DFT results

At the r2SCAN+U level, CuPdO2 (I4122, tetragonal) shows a mass per unit volume of 7.22 g/cm^3 and an E_hull (compound itself excluded from the hull) of -34 meV atom⁻¹.